ordered Sn0.375Ge0.25Si0.375 [P3m1, trigonal], at 3 gigapascals
functional: GFN1-xTB (tight binding)
mean atomic volume: 25.2 Å^3/atom

TaSn3SSe7 [P3m1, trigonal]
functional: r2SCAN+D3(BJ)-ATM
mean atomic volume: 25.0 Å^3/atom

Ta5NbC2As2 [Amm2]
functional: DFT (PBEsol)
mean atomic volume: 14.5 Å^3/atom

Mg4SSe2Te [Fmm2]
functional: DFT-LDA
mean atomic volume: 26.5 Å^3/atom

Ni2Se3 [R-3m, rhombohedral]
functional: r2SCAN+rVV10
mean atomic volume: 16.9 Å^3/atom

Al3B4Sb5As2 [Imm2, orthorhombic]
functional: mBEEF
mean atomic volume: 20.9 Å^3/atom

Sr2AsI [R-3m, rhombohedral]
functional: r2SCAN meta-GGA
mean atomic volume: 36.2 Å^3/atom

V5In [Cmmm, orthorhombic]
functional: HISS+SOC
mean atomic volume: 14.2 Å^3/atom

CdMnSe2 [Cm, monoclinic], biaxial ε∥ = -1.6%, (001) plane
functional: PET-OMat-S (machine-learned potential)
mean atomic volume: 27.3 Å^3/atom

HfZrNi2Au [Cmmm, orthorhombic], biaxial ε∥ = +1%, (001) plane
functional: BEEF-vdW
mean atomic volume: 16.7 Å^3/atom

Ta8Re [I4/mmm, tetragonal]
functional: HSE12s
mean atomic volume: 17.6 Å^3/atom

V3CP [Cmcm, orthorhombic], biaxial ε∥ = +0.5%, (001) plane
functional: PET-OMat-S (machine-learned potential)
mean atomic volume: 11.4 Å^3/atom

Ba2SrHgO4 [P2/m, monoclinic]
functional: SCAN+rVV10
mean atomic volume: 19.0 Å^3/atom

CdHg3STe3 [Pmm2, orthorhombic]
functional: r2SCAN meta-GGA
mean atomic volume: 32.8 Å^3/atom

Ni3AgCuAl3 [Pmm2, orthorhombic]
functional: DFT (PBEsol)
mean atomic volume: 12.7 Å^3/atom

CaRuC [P4/nmm]
functional: AM05
mean atomic volume: 18.5 Å^3/atom